{"compound": "S_Si at the a-Ti₀.₃₃Si₀.₆₇/Si contact (plane 2, site 4, 4 Si neighbours, sample 4)", "method": "r²SCAN (VASP, relaxed)", "segregation energy from the bulk [eV]": -1.47, "shift of the electron barrier [eV]": -0.604, "volume added by the dopant [Å³]": -1.89}
{"compound": "Σ13(320) GB in Cu with S_i at site 1 and S_Cu at the tight site (×2 cell)", "method": "r²SCAN (our DFT code, on a learned potential's structure)", "specific resistance [fΩ m²]": 0.7703}
{"compound": "O/Ru(0001) (ε = +0.8%)", "method": "PET-MAD (a learned potential)", "O adsorption energy at 1/4 ML [eV]": -3.71, "O adsorption energy from 1/4 to 1/2 ML [eV]": -3.42, "O adsorption energy from 1/2 to 1 ML [eV]": -2.45, "upright O vibration at 1/4 ML [cm⁻¹]": 505}
{"compound": "Si³⁺–Si³⁺–O jump of Pd in model B of the SiO₂/Si(001) interface (entry 1, 2.26 Å Si–Si bond, 123° Si–O–Si angle)", "method": "r²SCAN (VASP, on a learned potential's structure)", "energy change in the hop [eV]": 2.13, "migration barrier [eV]": 2.17}
{"compound": "oxygen on Rh(111), after 1.5 L of O2 at 200 K", "method": "PET-MAD (a learned potential)", "adsorption energy of the last O atoms [eV]": -2.50, "mean O adsorption energy [eV]": -2.70}
{"compound": "As in a void of the film (site 2, with 3 Ti and 7 Si as neighbours) at a contact of amorphous Ti0.50Si0.50 on Si, wide sample 2", "method": "r²SCAN (VASP, relaxed)", "segregation energy from the bulk [eV]": -0.957, "shift of the electron barrier [eV]": 0.0362, "volume added by the dopant [Å³]": 3.92}
{"compound": "C-doped Ru (101̄1) GB (interstitial site 2)", "method": "r²SCAN (our DFT code, on a learned potential's structure)", "specific resistance [fΩ m²]": 0.6588}
{"compound": "In_Si defect coordinated to 1 Mo and 4 Si at site 3 in plane 2 of Si/a-Mo₀.₃₃Si₀.₆₇ junction sample 1", "method": "a tunnelling model on HSE06+SOC", "log10 of the contact resistivity in Ω cm²": -8.87}
{"compound": "Σ5(210) molybdenum grain boundary with sulfur occupying interstitial position 1", "method": "LDA (SIESTA, unrelaxed, basis: double-ζ polarised)", "specific resistance [fΩ m²]": 0.9132}
{"compound": "O/Re(0001)", "method": "r²SCAN (VASP, four layers)", "O adsorption energy at 1/4 ML [eV]": -3.72, "O adsorption energy from 1/4 to 1/2 ML [eV]": -3.58, "change in work function at 1/4 ML [eV]": 0.11, "upright O vibration at 1/4 ML [cm⁻¹]": 551}
{"compound": "oxidative addition of the H₃Si–Cl bond to CHF", "method": "OrbMol (a learned potential, on PBE0 structures)", "binding energy of the complex [kJ/mol]": 3.79, "reaction energy [kJ/mol]": -211.88}
{"compound": "Σ11(113) GB in Cu with two C interstitials (sites 1 and 3) in a 3× supercell", "method": "r²SCAN", "segregation energy per defect [eV]": -0.68, "boundary energy [J/m²]": -0.329, "excess volume [Å]": 0.560, "specific resistance [fΩ m²]": 0.6379}